First-principles data

| compound | symmetry | method | electronic relative permittivity εel provided to AMSET |
|---|---|---|---|
| LaCo4Sn3Sb9 | P1 | perturbation theory (r2SCAN) | 35.3 |